crystal	system	functional	remark	integrated IR absorption intensity per cell, polarised along the surface normal [km/mol]
OH-terminated amorphous SiO2 (4.1 OH nm⁻²)	band of the bend of CH bonded to two C and Ru (the 3rd highest in wavenumber of 3 such; 5 modes per cell) at the reacting site before the step O-H* + O-Ru(EtCp)* → (O)2Ru* + EtCpH (earlier: Ru(EtCp)(dmpd) binds at O-H and loses dmpd as Hdmpd; dmpd = 2,4-dimethylpentadienyl), 1.5 nm² surface cell	r2SCAN+rVV10	not checked against measurements; one small patch, and a learned potential made the glass	8.4
(0001)-oriented β-Si3N4 with 6.0 NH2 and 6.0 NH surface species per nm²	band of the N-H stretch of hydrogen-bonded NH2 bonded to Si (the lower in wavenumber of 2 such; one mode per cell) at the reacting site before the step N-Hf(NH2)(NMe2)2* + NH3 → N-Hf(NH2)2(NMe2)* + HNMe2 (earlier: Hf(NMe2)4 binds at N-H and loses NMe2 as HNMe2, then NH3 replaces the grafted group's NMe2 with NH2, releasing HNMe2), 1.5 nm² surface cell	r2SCAN+rVV10	not checked against measurements	89